{"formula": "BaO6Se2Zn", "sg": "P21/c", "xc": "r²SCAN", "average QTAIM atomic volume of Ba [Å3]": 24.1, "average QTAIM atomic volume of Zn [Å3]": 10.9, "average QTAIM atomic volume of Se [Å3]": 17.1, "average QTAIM atomic volume of O [Å3]": 15.8}
{"formula": "Ag2SY6", "sg": "P21/c", "xc": "r²SCAN", "average QTAIM atomic volume of Y [Å3]": 23.4, "average QTAIM atomic volume of Ag [Å3]": 40.7, "average QTAIM atomic volume of S [Å3]": 26.9}
{"formula": "F6O2Rh", "sg": "P-1", "xc": "r2SCAN+rVV10", "average QTAIM atomic volume of Rh [Å3]": 9.0, "average QTAIM atomic volume of O [Å3]": 13.0, "average QTAIM atomic volume of F [Å3]": 14.0}
{"formula": "ordered BaSr1.5Ca0.5MgSi2O8", "sg": "P3m1", "xc": "r²SCAN", "average QTAIM atomic volume of Ba [Å3]": 22.6, "average QTAIM atomic volume of Sr [Å3]": 15.7, "average QTAIM atomic volume of Ca [Å3]": 12.5, "average QTAIM atomic volume of Mg [Å3]": 4.5, "average QTAIM atomic volume of Si [Å3]": 2.8, "average QTAIM atomic volume of O [Å3]": 14.8}
{"formula": "Au5In2Mg", "sg": "I4/mmm", "xc": "r²SCAN", "average QTAIM atomic volume of Mg [Å3]": 5.8, "average QTAIM atomic volume of Au [Å3]": 21.9, "average QTAIM atomic volume of In [Å3]": 16.9}
{"formula": "C12H7Cl3", "sg": "P-1", "xc": "r2SCAN+rVV10", "average QTAIM atomic volume of C [Å3]": 10.2, "average QTAIM atomic volume of H [Å3]": 6.4, "average QTAIM atomic volume of Cl [Å3]": 28.7}
{"formula": "Ag4Se5Sn2", "sg": "R-3m", "xc": "r2SCAN+rVV10", "average QTAIM atomic volume of Ag [Å3]": 22.1, "average QTAIM atomic volume of Sn [Å3]": 22.2, "average QTAIM atomic volume of Se [Å3]": 28.0}
{"formula": "Cl6TaTl", "sg": "C2/c", "xc": "r2SCAN+rVV10", "average QTAIM atomic volume of Tl [Å3]": 30.5, "average QTAIM atomic volume of Ta [Å3]": 10.7, "average QTAIM atomic volume of Cl [Å3]": 27.6}
{"formula": "CuPdRhS4", "sg": "Imma", "xc": "r²SCAN", "average QTAIM atomic volume of Cu [Å3]": 14.1, "average QTAIM atomic volume of Pd [Å3]": 13.8, "average QTAIM atomic volume of Rh [Å3]": 13.6, "average QTAIM atomic volume of S [Å3]": 19.7}
{"formula": "chalcopyrite-type CuN2P", "xc": "r²SCAN", "average QTAIM atomic volume of Cu [Å3]": 11.0, "average QTAIM atomic volume of P [Å3]": 3.4, "average QTAIM atomic volume of N [Å3]": 11.9}
{"formula": "GeLi4", "sg": "P213", "xc": "r²SCAN", "average QTAIM atomic volume of Li [Å3]": 4.1, "average QTAIM atomic volume of Ge [Å3]": 64.4}
{"formula": "FeUSe3", "sg": "Cmcm", "xc": "r²SCAN", "average QTAIM atomic volume of Fe [Å3]": 11.8, "average QTAIM atomic volume of U [Å3]": 20.1, "average QTAIM atomic volume of Se [Å3]": 26.0}